Computed values

According to r²SCAN, Zr2Co2BiSb (P-4m2) (superlattice period 1 + 1) has a formation energy of -0.60 eV/atom.

According to SevenNet-0 (machine-learned potential), ZnSnS3 (R-3) (remark: doubtful: it relaxed to a cell whose proportions differ from the given one's by over 8%) has a volume of 25.1 Å³/atom.